Calculated properties

IrO2 [P42/mnm], C_{i} migration, at rest C takes a site of O and pushes that atom out; PBEsol on rescaled r2SCAN geometries (remark: not checked against measurements); migration barrier for 3D diffusion without ZPE correction 2.35 eV; activation energy for three-dimensional migration including r2SCAN zero-point energy 2.33 eV
the reaction N2H4* → NH2NH* + H* on Ru(0001) precovered with 5.9 C2H5 per nm², 1.02 nm² cell; harmonic transition-state theory on RPBE//rev-vdW-DF2 (remark: any barrier to entering the layer is left out); log10 γ (reaction probability per gas-phase collision with the surface, no blocking by the layer, 300 °C) -14.6
monoclinic HfO2 [P21/c], Ba on Hf's site next to interstitial Cu, charge -3, atom: Cu with 3 O at 1.94 to 2.47 Å and 4 Hf at 2.57 to 2.78 Å, part of the defect; r2SCAN ΔSCF (remark: such values missed their lab check, which had only other elements); Cu 2p binding energy minus that of copper substituting for hafnium in charge state -3 2.10 eV; initial-state Cu 2p binding-energy shift with respect to the Cu_Hf defect with charge -3 2.84 eV; core-hole screening contribution to the Cu 2p binding-energy shift with respect to substitutional Cu_Hf with charge -3 -0.74 eV
indium zinc oxide (amorphous, 2 In per 1 Zn), O atom (neighbours In at 2.21 Å (which has 5 O), In at 2.29 Å (5 O), In at 2.31 Å (5 O), In at 2.39 Å (5 O); 1.84 Å from the defect) at an O vacancy (charge +2; the missing O was bonded to 4 In and 1 Zn; nearest metals In at 2.3 Å, In at 2.3 Å, Zn at 2.4 Å, In at 2.4 Å and In at 2.5 Å); r2SCAN meta-GGA (remark: such values missed their lab check; a learned potential made the glass); ¹⁷O C_Q -1.69 MHz; EFG asymmetry parameter η 0.74